Crystal & Space group & Theory & Remark & Result \\
\hline
Cs3KS2 & P-4m2, tetragonal & PBEsol & - & hole effective mass (harmonic mean over directions) 1.917 m_e; modulus of rigidity (Hill average) 5.86 GPa; Young's modulus E in the Hill approximation 15.71 GPa; elastic stiffness coefficient c11 24.16 GPa; elastic stiffness coefficient c12 15.10 GPa \\
wolframite-type MgMoO4 & - & HSE06 & doubtful & hole effective mass (harmonic mean over directions) 2.304 m_e \\